Computed values

With r2SCAN+rVV10, we obtain for KBr(110) grown on RbLaO₂(101̄4) a W_sep of 0.323 J/m^2, a closest atomic contact across the interface of 2.79 Å and a dipole-induced potential shift at the interface of 0.643 eV.